Computed values

We ran RPBE ΔSCF on r2SCAN+rVV10 geometries on a C atom (bonded to O and Co, and to Ni of the surface) of intact adsorbed Co(CO)3(NO) on bare NiAl(110) (coverage 1.08 per nm²) (remark: its lab check passed, but had no case like this) and found that its Fermi-referenced C 1s XPS binding energy calibrated to a single measured peak is 285.65 eV.
When a C atom (in C4F4; bonded to 2 C and F) of reacted hexafluorobutadiene (split into C4F4 (on O and Zr) and 2 × F (on Zr)) on clean monoclinic ZrO2(-111) surface (adsorbed at a surface density of 0.75 × 10¹⁴ per cm²) is calculated with r2SCAN ΔSCF on r2SCAN+rVV10 geometries (remark: its lab check passed, but had no case like this; other products may be lower), the C 1s core-electron binding energy (CEBE) from the adsorbate-free substrate's vacuum level on a scale anchored to one measured line is 292.40 eV.